{"compound": "LuHCl", "system": "neutral hydrogen vacancy (VH) in a sheet, 24-site supercell", "method": "r2SCAN+SOC", "remark": "doubtful", "work function φ [eV]": 3.71}
{"compound": "Hf₂Co₂Zn(100) surface", "space_group": "No. 71", "system": "film thickness 8.0 Å", "method": "LDA", "N(E) within ~0.2 eV of EF [states/eV per atom]": 0.761}
{"compound": "Ti₂InN(11-20) surface", "space_group": "No. 166", "system": "film thickness 4.6 Å", "method": "LDA", "N(E) within ~0.2 eV of EF [states/eV per atom]": 0.540}
{"compound": "FeB-type MnB", "space_group": "Pnma", "method": "PBEsol+DMFT", "largest local d moment surviving at long times in the paramagnet [Bohr magnetons]": 1.134, "max. instantaneous d moment [Bohr magnetons]": 2.170, "quasiparticle mass enhancement factor m*/mb": 2.833}